Lu2Cu(SO4)2(TeO3)2 (P-1)
functional: DFT-HSE06
electronic permittivity: 3.14
refractive index: 1.77
birefringence: 0.137
reflectance below the gap: 0.078
electronic polarisability: 29.3 Å³ per formula unit

BaSnF6 (barium hexafluorostannate) (Fm-3m)
functional: DFT-r2SCAN
remark: has imaginary modes
electronic permittivity: 1.79
ionic permittivity: 2.72
refractive index: 1.34
birefringence: 0.000
reflectance below the gap: 0.021
electronic polarisability: 9.44 Å³ per formula unit

Li2CeP2 (P-3m1)
functional: DFT-HSE06
electronic permittivity: 10.4
refractive index: 3.23
birefringence: 0.654
reflectance below the gap: 0.278
electronic polarisability: 18.0 Å³ per formula unit

SrVSiO5 (C2/c)
functional: DFT-HSE06
electronic permittivity: 4.17
refractive index: 2.04
birefringence: 0.350
reflectance below the gap: 0.117
electronic polarisability: 11.7 Å³ per formula unit

MgTa2N4 (Cmcm)
functional: DFT-r2SCAN
electronic permittivity: 10.2
ionic permittivity: 217
refractive index: 3.20
birefringence: 0.492
reflectance below the gap: 0.274
electronic polarisability: 14.0 Å³ per formula unit

SmOF (samarium oxyfluoride) (Pnma)
functional: DFT-HSE06
electronic permittivity: 3.38
refractive index: 1.84
birefringence: 0.009
reflectance below the gap: 0.087
electronic polarisability: 4.19 Å³ per formula unit
experiment: SmOF (phase not stated): refractive index 1.82 (at 589 nm)

Bi2SF4 (P42/mnm)
functional: DFT-HSE06
electronic permittivity: 6.92
refractive index: 2.63
birefringence: 0.244
reflectance below the gap: 0.202
electronic polarisability: 16.5 Å³ per formula unit

SrCoRuO6 (P312)
functional: DFT-HSE06
electronic permittivity: 7.53
refractive index: 2.74
birefringence: 1.085
reflectance below the gap: 0.217
electronic polarisability: 18.9 Å³ per formula unit

BaZn2F6 (P-31m)
functional: DFT-HSE06
electronic permittivity: 2.14
refractive index: 1.46
birefringence: 0.006
reflectance below the gap: 0.035
electronic polarisability: 9.12 Å³ per formula unit

post-aragonite strontium carbonate
functional: DFT-r2SCAN
electronic permittivity: 2.94
ionic permittivity: 17.1
refractive index: 1.72
birefringence: 0.178
reflectance below the gap: 0.069
electronic polarisability: 5.46 Å³ per formula unit
experiment: SrCO3 (Pnma): refractive index 1.61 (at 589 nm); SrCO3 (strontianite, Pnma): size of the birefringence 0.148 (at 589 nm)

In(TeO3)Cl (P21/c)
functional: r²SCAN and r²SCAN+rVV10
electronic permittivity: 4.11
ionic permittivity: 9.18
refractive index: 2.03
birefringence: 0.227
reflectance below the gap: 0.115
electronic polarisability: 11.9 Å³ per formula unit

CaH4C4O6 (calcium tartrate) (C2221)
functional: DFT-r2SCAN
electronic permittivity: 2.71
ionic permittivity: 2.79
refractive index: 1.65
birefringence: 0.159
reflectance below the gap: 0.060
electronic polarisability: 11.8 Å³ per formula unit